DFT results

At the G₀W₀@HSE06 with spin-orbit coupling level, GaGeSb [P-3m1] shows a signed inversion gap at the G0W0 level (negative when bands are inverted) of -0.89 eV, an energy margin of the topological classification (G0W0) of 0.07 eV and a persistent inversion energy in the single-shot GW approximation of 0.00 eV. According to G₀W₀@HSE06 with spin-orbit coupling, the thallium telluride Tl<sub>2</sub>Te [P6<sub>3</sub>/mmc] has a signed inversion gap at the G0W0 level (negative when bands are inverted) of 0.49 eV, an energy margin of the topological classification (G0W0) of 0.49 eV and a persistent inversion energy in the single-shot GW approximation of 0.49 eV. At the G₀W₀@HSE06 with spin-orbit coupling level, zinc-blende GaBi [F-43m] shows a signed inversion gap at the G0W0 level (negative when bands are inverted) of -1.86 eV, an energy margin of the topological classification (G0W0) of 1.86 eV and a persistent inversion energy in the single-shot GW approximation of -1.86 eV. According to G₀W₀@HSE06 with spin-orbit coupling, ZB InAs has a signed inversion gap at the G0W0 level (negative when bands are inverted) of 0.39 eV, an energy margin of the topological classification (G0W0) of 0.39 eV and a persistent inversion energy in the single-shot GW approximation of 0.39 eV.